DFT (PBEsol) run on NiAl [Pm-3m, no. 221], randomly distributed substitutional Ti on Al sites, 2.8 per 100 lattice sites, or 6% of the Al sites finished: mass density = 6.11 g/cm^3, volume dilatation referred to a perfect lattice of as many sites (uncertain by no less than 0.5 percentage points) = 1.1 %